Cu(100) (clean surface), ordered monolayer of the thiol C8H18S (R-SH → RS* + ½ H2, R = octyl), 3.94 molecules per nm², 1 per cell by rev-vdW-DF2 (remark: not checked against measurements) => work function of the uncoated surface 4.82 eV
Mo(110) (clean surface), ordered monolayer of the carboxylic acid C5H10O2 (R-COOH → RCOO* + ½ H2, R = butyl), 4.77 molecules per nm², 1 per cell by r²SCAN+rVV10 on rev-vdW-DF2 geometries (remark: not checked against measurements) => work function of the uncoated surface 4.76 eV